Simulation summary

monoclinic CdHgTe2 [P2], 2/2 SL by GGA-PBE => average distance from Hg to its 2 nearest neighbors 2.764 Å, average distance from Cd to its 2 nearest neighbors 2.836 Å